Computed values

According to PBEsol+DMFT, Co2FeGe [P4/mmm] (under biaxial strain of +1.6% in the (001) plane) has a maximum dynamically screened moment of a d shell in the paramagnetic state of 2.479 Bohr magnetons and a largest instantaneous d-shell magnetic moment of 2.695 Bohr magnetons.
According to PBEsol+DMFT, InFe7N2 [Fm-3m] has a maximum dynamically screened moment of a d shell in the paramagnetic state of 2.691 Bohr magnetons and a largest instantaneous d-shell magnetic moment of 2.871 Bohr magnetons.
According to PBEsol+DMFT, Ni4Pt7 [P-1] (under biaxial strain of +1% in the (010) plane) has a maximum dynamically screened moment of a d shell in the paramagnetic state of 0.408 Bohr magnetons, a largest instantaneous d-shell magnetic moment of 1.059 Bohr magnetons and a quasiparticle mass renormalization of 1.638.
According to PBEsol+DMFT, W5Cr2 [C2/m] has a maximum dynamically screened moment of a d shell in the paramagnetic state of 0.103 Bohr magnetons, a largest instantaneous d-shell magnetic moment of 1.854 Bohr magnetons and a quasiparticle mass renormalization of 1.096.
According to PBEsol+DMFT, Ta3VMn4Co8 [Pm-3m] has a maximum dynamically screened moment of a d shell in the paramagnetic state of 3.408 Bohr magnetons and a largest instantaneous d-shell magnetic moment of 3.593 Bohr magnetons.
According to PBEsol+DMFT, Fe5Ge [P-3m1] has a maximum dynamically screened moment of a d shell in the paramagnetic state of 2.264 Bohr magnetons and a largest instantaneous d-shell magnetic moment of 2.566 Bohr magnetons.
At the PBEsol+DMFT level, Ni9Co2Mn [P4/mmm] shows a maximum dynamically screened moment of a d shell in the paramagnetic state of 3.509 Bohr magnetons and a largest instantaneous d-shell magnetic moment of 3.676 Bohr magnetons.
According to PBEsol+DMFT, Cu5Fe3 [P2/m] (at 16 GPa) has a maximum dynamically screened moment of a d shell in the paramagnetic state of 2.034 Bohr magnetons and a largest instantaneous d-shell magnetic moment of 2.414 Bohr magnetons.
At the PBEsol+DMFT level, HfNbSe2Te2 [C2/m] shows a maximum dynamically screened moment of a d shell in the paramagnetic state of 0.284 Bohr magnetons, a largest instantaneous d-shell magnetic moment of 1.759 Bohr magnetons and a quasiparticle mass renormalization of 1.151.
At the PBEsol+DMFT level, Al6In2Mn [P-62c] shows a maximum dynamically screened moment of a d shell in the paramagnetic state of 2.657 Bohr magnetons and a largest instantaneous d-shell magnetic moment of 3.045 Bohr magnetons.
At the PBEsol+DMFT level, LaCoSnN [P4/nmm] shows a maximum dynamically screened moment of a d shell in the paramagnetic state of 0.515 Bohr magnetons, a largest instantaneous d-shell magnetic moment of 1.455 Bohr magnetons and a quasiparticle mass renormalization of 1.759.
According to PBEsol+DMFT, Cu2SrO3 [Cmmm] (shear strain of +3.6% between the [001] and [010] directions) has a maximum dynamically screened moment of a d shell in the paramagnetic state of 0.797 Bohr magnetons and a largest instantaneous d-shell magnetic moment of 0.921 Bohr magnetons.
According to PBEsol+DMFT, Sn2Cu3NiCo2 [Pm] has a maximum dynamically screened moment of a d shell in the paramagnetic state of 0.625 Bohr magnetons, a largest instantaneous d-shell magnetic moment of 1.495 Bohr magnetons and a quasiparticle mass renormalization of 1.747.
At the PBEsol+DMFT level, PdCuBiSeS [Cmc21] shows a maximum dynamically screened moment of a d shell in the paramagnetic state of 0.036 Bohr magnetons, a largest instantaneous d-shell magnetic moment of 0.829 Bohr magnetons and a quasiparticle mass renormalization of 1.015.
At the PBEsol+DMFT level, CuPdPtFe [F-43m] shows a maximum dynamically screened moment of a d shell in the paramagnetic state of 2.963 Bohr magnetons and a largest instantaneous d-shell magnetic moment of 3.082 Bohr magnetons.
According to PBEsol+DMFT, AgTi2 [I4/mmm] (uniaxially strained by -0.75% along [100]) has a maximum dynamically screened moment of a d shell in the paramagnetic state of 0.119 Bohr magnetons, a largest instantaneous d-shell magnetic moment of 1.680 Bohr magnetons and a quasiparticle mass renormalization of 1.181.
According to PBEsol+DMFT, VPrO3 [Pm-3m] has a maximum dynamically screened moment of a d shell in the paramagnetic state of 1.442 Bohr magnetons, a largest instantaneous d-shell magnetic moment of 1.993 Bohr magnetons and a quasiparticle mass renormalization of 3.641.
According to PBEsol+DMFT, ScHfIrCo [F-43m] (+1% biaxial strain in the (110) plane) has a maximum dynamically screened moment of a d shell in the paramagnetic state of 0.626 Bohr magnetons, a largest instantaneous d-shell magnetic moment of 1.507 Bohr magnetons and a quasiparticle mass renormalization of 1.878.
At the PBEsol+DMFT level, Pd5VTe [P4/mmm] (uniaxially strained by +1.5% along [001]) shows a maximum dynamically screened moment of a d shell in the paramagnetic state of 2.103 Bohr magnetons and a largest instantaneous d-shell magnetic moment of 2.632 Bohr magnetons.
At the PBEsol+DMFT level, FeAgP [P4/nmm] (at 1.5 GPa) shows a maximum dynamically screened moment of a d shell in the paramagnetic state of 0.117 Bohr magnetons, a largest instantaneous d-shell magnetic moment of 1.668 Bohr magnetons and a quasiparticle mass renormalization of 1.294.
At the PBEsol+DMFT level, Ni2Pd5Sb [I4/mmm] shows a maximum dynamically screened moment of a d shell in the paramagnetic state of 0.733 Bohr magnetons, a largest instantaneous d-shell magnetic moment of 1.054 Bohr magnetons and a quasiparticle mass renormalization of 5.176.
At the PBEsol+DMFT level, Al3Co2Fe7 [Immm] (ordering with Immm symmetry, 33% of pairs unlike) shows a maximum dynamically screened moment of a d shell in the paramagnetic state of 2.367 Bohr magnetons and a largest instantaneous d-shell magnetic moment of 2.639 Bohr magnetons.
According to PBEsol+DMFT, Ni4PdCo2 [I4mm] has a maximum dynamically screened moment of a d shell in the paramagnetic state of 1.415 Bohr magnetons, a largest instantaneous d-shell magnetic moment of 1.807 Bohr magnetons and a quasiparticle mass renormalization of 2.859.
At the PBEsol+DMFT level, L10 CoPt [P4/mmm] (+4.5% biaxial strain in the (001) plane) shows a maximum dynamically screened moment of a d shell in the paramagnetic state of 1.527 Bohr magnetons, a largest instantaneous d-shell magnetic moment of 1.889 Bohr magnetons and a quasiparticle mass renormalization of 3.826.